WCaBO5 (C2/c, No. 15) by r2SCAN+U → me* (DOS) 2.5 m0, electron effective density of states (Nc) at 300 K 1e+20 per cm³, gap to the next-higher conduction band in the same spin channel 0.00 eV, hole effective mass mp* 3.2 m0, effective hole mass for density of states calculations 7.7 m0, effective density of states in the valence band at 300 K 5.4e+20 per cm³
Cu2MoO4 (Fd-3m) by r2SCAN → me* (DOS) 3.7 m0, electron effective density of states (Nc) at 300 K 1.8e+20 per cm³, energy separation to the next conduction band 0.00 eV, hole effective mass mp* 4.4 m0, effective hole mass for density of states calculations 10 m0, effective density of states in the valence band at 300 K 8.1e+20 per cm³
Mo2CrAgO8 (P-3m1, No. 164) by r2SCAN+U → me* (DOS) 3.4 m0, electron effective density of states (Nc) at 300 K 1.5e+20 per cm³, gap to the next-higher conduction band in the same spin channel 0.00 eV, hole effective mass mp* 4.6 m0, effective hole mass for density of states calculations 5.6 m0, effective density of states in the valence band at 300 K 3.3e+20 per cm³
NpNa2GeO6 (P42/m, No. 84) by r2SCAN → me* (DOS) 3.3 m0, electron effective density of states (Nc) at 300 K 1.5e+20 per cm³, gap to the next-higher conduction band in the same spin channel 0.05 eV, energy separation to the opposite-spin conduction band minimum 0.07 eV, effective hole mass for density of states calculations 32 m0, effective density of states in the valence band at 300 K 4.6e+21 per cm³
CuCaAs2O7 (P21/c, No. 14) by r2SCAN → me* (DOS) 20 m0, electron effective density of states (Nc) at 300 K 2.3e+21 per cm³, gap to the next-higher conduction band in the same spin channel 0.00 eV, hole effective mass mp* 21 m0, effective hole mass for density of states calculations 13 m0, effective density of states in the valence band at 300 K 1.2e+21 per cm³
LiTlSe2 (I-42d) by r2SCAN+rVV10 → me* (DOS) 0.22 m0, electron effective density of states (Nc) at 300 K 2.5e+18 per cm³, energy separation to the next conduction band 1.19 eV, hole effective mass mp* 0.89 m0, effective hole mass for density of states calculations 1.7 m0, effective density of states in the valence band at 300 K 5.8e+19 per cm³
FrFe2Se3 (Cmcm) by r2SCAN+rVV10 → me* (DOS) 7.6 m0, electron effective density of states (Nc) at 300 K 5.3e+20 per cm³, gap to the next-higher conduction band in the same spin channel 0.00 eV, hole effective mass mp* 3.4 m0, effective hole mass for density of states calculations 4.8 m0, effective density of states in the valence band at 300 K 2.7e+20 per cm³
Fe2MgBr8 (C2/m, No. 12) by r2SCAN+U+rVV10 → me* (DOS) 14 m0, electron effective density of states (Nc) at 300 K 1.3e+21 per cm³, gap to the next-higher conduction band in the same spin channel 0.00 eV, hole effective mass mp* 4.3 m0, effective hole mass for density of states calculations 6.7 m0, effective density of states in the valence band at 300 K 4.4e+20 per cm³
C8H12I2N4Se2 (P-1, No. 2) by r2SCAN+rVV10 → me* (DOS) 7.9 m0, electron effective density of states (Nc) at 300 K 5.6e+20 per cm³, energy separation to the next conduction band 0.01 eV, hole effective mass mp* 5.4 m0, effective hole mass for density of states calculations 4.7 m0, effective density of states in the valence band at 300 K 2.5e+20 per cm³
Ag2Ba2SeSF2 (P4mm, No. 99) by r2SCAN → me* (DOS) 0.39 m0, electron effective density of states (Nc) at 300 K 6e+18 per cm³, energy separation to the next conduction band 1.22 eV, hole effective mass mp* 1.0 m0, effective hole mass for density of states calculations 3.2 m0, effective density of states in the valence band at 300 K 1.4e+20 per cm³
ZrBaCl6 (C2/c, No. 15) by r2SCAN+rVV10 → me* (DOS) 5.4 m0, electron effective density of states (Nc) at 300 K 3.2e+20 per cm³, energy separation to the next conduction band 0.07 eV, hole effective mass mp* 6.5 m0, effective hole mass for density of states calculations 7.3 m0, effective density of states in the valence band at 300 K 5e+20 per cm³
BaAgCoF6 (P1) by r2SCAN+U → me* (DOS) 21 m0, electron effective density of states (Nc) at 300 K 2.4e+21 per cm³, gap to the next-higher conduction band in the same spin channel 0.07 eV, hole effective mass mp* 7.1 m0, effective hole mass for density of states calculations 20 m0, effective density of states in the valence band at 300 K 2.3e+21 per cm³
BaReF8 (P4/nmm) by r2SCAN → me* (DOS) 26 m0, electron effective density of states (Nc) at 300 K 3.3e+21 per cm³, gap to the next-higher conduction band in the same spin channel 0.00 eV, effective hole mass for density of states calculations 33 m0, effective density of states in the valence band at 300 K 4.8e+21 per cm³, energy offset ΔE to the next same-spin valence band 0.00 eV
corundum-type In2O3 (R-3c) by r2SCAN → me* (DOS) 0.19 m0, electron effective density of states (Nc) at 300 K 2.1e+18 per cm³, energy separation to the next conduction band 4.29 eV, hole effective mass mp* 3.4 m0, effective hole mass for density of states calculations 16 m0, effective density of states in the valence band at 300 K 1.5e+21 per cm³
Ca2V(HPO4)2(PO4)·H2O (C2/c, No. 15) by r2SCAN+U → me* (DOS) 22 m0, electron effective density of states (Nc) at 300 K 2.6e+21 per cm³, gap to the next-higher conduction band in the same spin channel 0.00 eV, energy separation to the opposite-spin conduction band minimum 1.24 eV, hole effective mass mp* 15 m0, effective hole mass for density of states calculations 11 m0
ekanite (ThCa2Si8O20) by r2SCAN → me* (DOS) 0.54 m0, electron effective density of states (Nc) at 300 K 1e+19 per cm³, energy separation to the next conduction band 1.00 eV, hole effective mass mp* 6.4 m0, effective hole mass for density of states calculations 14 m0, effective density of states in the valence band at 300 K 1.3e+21 per cm³